Computed values

[GFN1-xTB (tight binding)] C₃Ge₇Si₄ in R3m, neutral missing Ge atom (VGe) (site 2 of 7), cell size N_atoms = 42: mean density of states in a window of roughly ±0.4 eV centred on E_F = 0.149 states/eV per atom
[PBEsol] calcium titanate-type magnesium aluminum oxide, Sb at the Mg position (SbMg), 1 out of 10: substitution energy E_sub = 8.48 eV
[PBEsol] Al₄As₄GaSb in I4̄m2 (remark: doubtful): static dielectric constant = 13.1
[PET-OMat-S+D3(BJ) (machine-learned potential)] KSnH in Ama2: bulk modulus = 16 GPa
[HSE06] Al₆CdIn₅N₁₂ in Pmm2, far configuration (remark: doubtful: the run may have ended in a false, metastable or unconverged electronic or spin state): calculated largest E_g near the Fermi energy = 1.288 eV, calculated HOMO-LUMO gap = 0.327 eV
[r²SCAN] SiO2 in Pnnm, N substituting for O (site 1 of 3), 6.25% N: total spin magnetic moment of the cell = 1 μ_B, maximum site-projected spin moment = 0.611 μ_B
[r2SCAN+SOC] CuPd₁₂Sn₃ in P4/mmm, neutral Cu antisite on the Sn site (CuSn) (site 2 of 2), cell size N_atoms = 32: mean density of states in a window of roughly ±0.4 eV centred on E_F = 0.685 states/eV per atom
[DSH] HfLuO₅Sc in Cmc2₁, N at the O position (NO) (site 2 of 5), 1 out of 20 (remark: doubtful): calculated largest E_g near the Fermi energy = 3.718 eV
[r²SCAN] AuCrPt₆ in P4/mmm, Zn at the Pt position (ZnPt) (next to 4 Au and 8 Pt), 1 out of 24: lattice constant a = 3.922 Å, c lattice constant = 7.920 Å, doped-site bond distance d_avg, averaged over the 12 nearest neighbours = 2.804 Å, relative change in volume per atom = -0.286 %
[r²SCAN] MoW2Pt6Cu3 in Cmmm: average nearest-neighbor distance around Mo (CN = 12) = 2.749 Å
[PBEsol] CCrGeMn₂ in I4/mcm, (100) surface plane, 5.2 Å slab (remark: doubtful): magnetic moment = 0.79 Bohr magnetons per atom
[HSE06] NiPd₂Sb₆ in P3̄1m, (101̄0) surface plane, 22.9 Å slab: mean density of states in a window of roughly ±0.2 eV centred on E_F = 0.409 states/eV per atom
[r2SCAN+SOC] GaRu₃Sc₄ in R3̄m, (101̄0) surface plane, 5.2 Å slab: WF = 3.51 eV
[sX-LDA] AsGe₃P₂ in C2/m, atomically thin sheet, 1L: ionization potential = 5.97 eV
[r2SCAN+rVV10] Se₂SnTe₂Ti in P2/m, atomically thin sheet, 2 monolayers: calculated VBM–CBM gap = 0.00 eV
[HSE06] L12 AuCu₃ in Pm3̄m: calculated VBM–CBM gap = 0.00 eV; vs measured: band gap 0 eV (a metal, no gap)
[r²SCAN] AgAu₆In₂ in P4₂/mnm: ΔH_f = -0.13 eV per atom
[LDA] N₂Ti₄Zn in Cmcm, neutral Zn antisite on the Ti site (ZnTi) (14-fold site), 42-atom supercell, referenced to the pure elements (remark: doubtful: it includes the strain energy of another functional's geometry): energy of formation = 2.13 eV
[EAM (force field)] Ag₂Al in C2/m, (100) surface plane, 4.9 Å slab: E_surf = 1.07 J/m2
[r²SCAN] Ir2Cu2S3O3 in Cm (remark: doubtful: the cell and its end members may not have kept one structure): ΔE_mix vs. C2/m IrCuO₃ and C2/m IrCuS₃ = 86.31 meV/atom
[r²SCAN] CoHf₃Sb₂Ti₃ in P6̄2m: ΔH_f = -0.45 eV per atom
[PBEsol] TaMnNi6 in P4/mmm: magnetic moment = 0.54 Bohr magnetons per atom
[HSE06] Ga3AlSeTe5 in Cm: calculated VBM–CBM gap = 1.25 eV
[HSE06+D3(BJ)] Hf₂TaTe₆ in C2/m: ΔH_f = -0.75 eV per atom
[LDA] AlGaIn₄Zr₆ in I4/mmm (remark: doubtful: it includes the strain energy of another functional's geometry): ΔH_f = -0.44 eV per atom
[HSE06] PbSe₄Sn₃ in Cmmm, P at the Se position (PSe) (next to 1 Pb and 5 Sn), 1 out of 16: calculated HOMO-LUMO gap = 0.000 eV
[PBEsol] FeTa₅ in P4/mmm: mean density of states in a window of roughly ±0.2 eV centred on E_F = 0.831 states/eV per atom, spin polarization around the Fermi energy = 5.64 %, maximum site-projected spin moment = 0.805 μ_B
[LDA] FeGa₃Mg₂ in P6₃/mmc: magnetic moment = 0.14 Bohr magnetons per atom
[HSE06] Al₇Ga₂W₂ in C2/m, (010) surface plane, 12.2 Å slab: mean density of states in a window of roughly ±0.2 eV centred on E_F = 0.398 states/eV per atom
[HSE06] Ag₆Ga₈In in R3̄, neutral missing Ag atom (VAg), cell size N_atoms = 30: mean density of states in a window of roughly ±0.4 eV centred on E_F = 0.260 states/eV per atom
[PBEsol] AuCoIn in P3m1, (112̄0) surface plane, 8.9 Å slab: magnetic moment = 0.49 Bohr magnetons per atom
[PBEsol] CaScSb in I4/mmm, neutral Sc vacancy, 30-atom cell: average outward movement of the atoms coordinating the defect site = -0.059 Å, displacement d_max of the most displaced host atom = 0.245 Å